Simulation summary

Q: What does HSE06@PBE give for the (010) surface of Ta2O5 (Pmmn) (19.7 Å film)?
A: The ionisation energy is 6.8 eV.

Task: estimate the LDA result for the (11-20) surface plane of CuPt-type Ga2AsSb (10.6 Å film).
Answer: ionisation energy 4.9 eV

Task: estimate the r2SCAN result for the (100) surface plane of CuLaOS (P4/nmm) (7.9 Å film).
Answer: ionisation energy 4.0 eV

Task: estimate the revPBE+D3(BJ) result for a two-dimensional (2D) nanosheet of BiSbSeTe2 (R3m) (3 layers) (remark: doubtful).
Answer: ionisation energy 4.6 eV

Task: estimate the HSE06 result for the (100) surface plane of ZrHfSr2O6 (I4/m) (5.7 Å film).
Answer: ionisation energy 6.2 eV

Q: What does HSE06@PBE give for a two-dimensional (2D) nanosheet of WSSe (P-3m1) (1 layer) (remark: doubtful)?
A: The ionisation energy is 5.3 eV.

Q: What does PBE give for the (100) surface plane of ZnMg5O6 (C2/m) (19.2 Å film)?
A: The ionisation energy is 5.0 eV.

Q: What does rSCAN give for the (11-20) surface plane of GaCuTe2 (R-3m) (4.0 Å film)?
A: The ionisation energy is 5.4 eV.

Q: What does PBEsol give for the (100) surface plane of BiYNa (I4/mmm) (4.8 Å film)?
A: The ionisation energy is 2.9 eV.

Q: What does PBEsol give for the (100) surface plane of BiSrO2I (Cmcm) (8.8 Å film)?
A: The ionisation energy is 5.7 eV.

Q: What does PBE give for the (11-20) surface plane of PbBaSSe (R3m) (9.0 Å film)?
A: The ionisation energy is 4.1 eV.

Q: What does PBE give for the (100) surface plane of SnSiO4 (I-4) (5.3 Å film)?
A: The ionisation energy is 7.7 eV.

Task: estimate the PBE result for the (010) surface of AuAlS3 (Cc) (11.3 Å film).
Answer: ionisation energy 6.1 eV

Q: What does PBE give for the (11-20) surface plane of Mg4SeTe3 (P3m1) (9.0 Å film)?
A: The ionisation energy is 5.9 eV.

Task: estimate the PBE+D3(BJ) result for the (11-20) surface plane of CuPt-type AlInP2 (8.1 Å film).
Answer: ionisation energy 5.5 eV

Task: estimate the revPBE+D3(BJ) result for a two-dimensional (2D) nanosheet of InTeI (P2_1/c) (1 layer).
Answer: ionisation energy 5.8 eV